Simulation summary

TaNb$_{5}$P$_{6}$(010) [Imm2] (5.0 Å film) was studied in PET-MAD-S 1.6 (machine-learned potential), where its surface energy equals 2.75 J/m².